{"compound": "Ni3 S1 Se1", "space_group": "No. 146", "system": "superlattice period 1 + 1", "method": "r2SCAN", "N(E) within ~0.4 eV of E_F [states/eV per atom]": 0.449}
{"compound": "Ir1 Re3", "space_group": "No. 139", "method": "PBE", "remark": "doubtful: it includes the strain energy of another functional's geometry", "formation enthalpy [eV atom⁻¹]": -0.08}